O vacancy with added H and OH near the interface of nitrided SiO2 on the polar faces of 4H-SiC, 0.9 Å from interface 1 on the nitrided amorphous SiO2 side, Si face (0001) of 4H-SiC by HSE (remark: one site in one model; one charge is only metastable; a lower structure may be missing; its rebonding leaves an atom further out short of a bond; the defect moves or rebonds away from this site; this method missed its lab check) → (+1/0) charge transition level above the VBM of 4H-SiC -0.26 eV